Calculations on ordered SnS₁.₂₅Te₀.₇₅ (Pm) with r²SCAN+D3(BJ) yield a lattice constant a of 6.593 Å, a lattice constant b of 3.828 Å and a lattice constant c of 12.80 Å. Calculations on InGa4As4Sb (Cm) with HSE yield an energy of formation of -0.38 eV/atom. With rev-vdW-DF2, we obtain for P substituting for Ge (next to 1 Ge, 1 Si and 2 Sn) in Sn2SiGe2 (Cm) (6.25% P) a density of states within about 0.4 eV of the Fermi level of 0.167 states/eV per atom. Calculations on LaLuO3 (P63/mmc) with SevenNet-l3i5 (machine-learned potential) yield a bulk modulus of 127 GPa. With HISS, we obtain for the I_S defect (next to 2 Pd and 1 S) in PtPdS₄ (P2₁/c) (3.12% I substitution) a calculated widest gap near the Fermi level of 1.633 eV, a calculated gap between filled and empty levels of 1.633 eV, a net spin moment of the cell of 1 μB and a largest spin moment on one atom of 0.494 μB. With GGA-PBEsol, we obtain for TiPdSi (P6̄2m) an energy of formation of -0.89 eV/atom. Calculations on the ordered Sn₀.₇₅Ge₀.₂₅O₂(001) surface (Immm) (slab thickness = 10.0 Å) with r²SCAN yield an electron affinity of 6.07 eV. With r²SCAN+rVV10, we obtain for the Pb_Tl defect (6-fold site) in Nb₂Tl₅S₄Cl₉ (Immm) (1/10 substitution) a substitution energy of 0.88 eV. Calculations on ordered Ta₀.₅Nb₀.₅C (P4/mmm) with GGA-PBEsol yield a density of states within about 0.4 eV of the Fermi level of 0.335 states/eV per atom and an energy of mixing from NbC and TaC in the Fm-3m structure of -2.113 meV/atom. With PET-OMat-S (machine-learned potential), we obtain for YRhZn₄ (F4̄3m) a bulk modulus of 107 GPa. Calculations on Pb₄S₂SeTe (R3̄m) with r²SCAN+rVV10 yield a volume of 28.7 Å³/atom. Calculations on the neutral V_La defect in Mg₆La₂Si₃ (P31m) (66-site supercell, all Δμ = 0 relative to the elemental phases) with PET-OMat-S (machine-learned potential) yield a defect formation energy of 3.28 eV.